Computed values

vdW-DF2 predicts that a Nb$_{2}$V$_{2}$C$_{3}$(001) slab in C2/m (14.9 Å thick film) has an average DOS within approximately ±0.2 eV of the Fermi level of 0.598 states/eV per atom. EAM (force field) gives PtCu$_{2}$Ag$_{3}$ in Cm (remark: doubtful: it relaxed to a cell whose proportions differ from the given one's by over 8%) an isotropic aggregate V$_{S}$ of 1.794 km s⁻¹ and an elastic Debye temperature θ$_{D}$ of 244.8 K. r2SCAN meta-GGA predicts that the (001) surface of TiNb2Ge6 in C222 (6.8 Å film) has a mean NN distance of 2.661 Å, a geometric slab thickness excluding atomic radii of 4.711 Å and a smallest interatomic separation of 2.586 Å. HSE06 hybrid DFT predicts that an Y$_{3}$PSe$_{2}$(10$\bar{1}$0) slab in P$\bar{3}$m1 (13.8 Å thick film) has an E$_{vac}$ − E$_{F}$ of 3.43 eV. r2SCAN+D3(BJ) gives a sheet of InBi2Te4 in R-3m (1 layer) an energy of cleavage of 0.35 J/m^2. r2SCAN+SOC predicts that Mo substituting for Pt in L12 TiPt3 in Pm-3m (1 in 24) (remark: doubtful) has a substitution energy E$_{sub}$ of 0.81 eV. r2SCAN meta-GGA predicts that Y3Zn in P4/mmm has an a-axis length of 3.577 Å and a length of lattice vector c of 8.834 Å. r2SCAN meta-GGA predicts that ordered Sn$_{0.125}$Ge$_{0.125}$Si$_{0.75}$ in P$\bar{4}$2m has a formation energy of 0.08 eV per atom. TASK predicts that chalcopyrite CuAlSe2 in I-42d has an effective mass of electrons of 0.19 m_e. HSE06 hybrid DFT gives Hf substituting for In in Ti2InN in P63/mmc (12.5% Hf) an average DOS within approximately ±0.4 eV of the Fermi level of 0.441 states/eV per atom. HSE06 hybrid DFT gives PdNiCuIn2 in P3m1 an average DOS within approximately ±0.4 eV of the Fermi level of 0.384 states/eV per atom. MS-PBEl predicts that MgY$_{4}$Rh$_{5}$ in P4/mmm has an average DOS within approximately ±0.4 eV of the Fermi level of 0.410 states/eV per atom. optB88-vdW gives a neutral B interstitial in Y$_{2}$NiSi$_{3}$ in P6/mmm (supercell size: 24 atoms) an average DOS within approximately ±0.4 eV of the Fermi level of 0.364 states/eV per atom. HSE06 hybrid DFT gives a Pt$_{4}$Ni$_{5}$(100) slab in I4/mmm (3.9 Å thick film) (remark: doubtful: the cells may be in different spin or electronic states, so their differences needn't come from the stated change) a net magnetic moment μ of 0.91 μ_B/atom. PBEsol+SOC predicts that MnAl in I4$_{1}$/amd has a net magnetic moment μ of 1.29 μ_B/atom. DFT-LDA predicts that an ordered In$_{0.8}$Ga$_{0.2}$As$_{0.4}$Sb$_{0.6}$(100) slab in Imm2 (4.4 Å thick film) has a theoretical E$_{g}$ of 0.84 eV.